Task: estimate the PBEsol result for Zn2Ga2O5 [R3m].
Answer: formation enthalpy -1.72 eV/atom